First-principles data

Crystal, System, Method, Remark, Electron barrier (interface that the polarization points away from) [eV], Electron barrier (interface that the polarization points toward) [eV], Hole barrier (interface that the polarization points away from) [eV], Hole barrier (interface that the polarization points toward) [eV]
a shorted capacitor of polar (Pca21) Hf0.5Zr0.5O2 (001) between Si-ended CoSi2(001) electrodes, "8 cation planes thick, ordered alloy, fluorite-type CoSi2 strained to fit the film, abrupt single-domain model, polarization counted from cubic fluorite, with 1/2 O removed and 1/2 F added for each outermost cation at its top interface, polarized toward the top interface", HSE06 band edges on the r2SCAN+rVV10 line-up, this method missed its lab check; the electrode is strained by up to 5.1%, 2.04, 2.29, 3.71, 3.46
a shorted capacitor of wurtzite Zn0.67Mg0.33O (0001) between Ru(0001) electrodes, "8 cation planes thick, ordered alloy with zigzag chains of the rarer cation, hcp Ru strained to fit the film, abrupt single-domain model", LDA on r2SCAN+rVV10 geometries, "the same calculation in HSE06 missed its lab check; a band edge is near the Fermi level in r2SCAN+rVV10, so carriers may spill into the film", -0.47, 0.48, 2.12, 1.16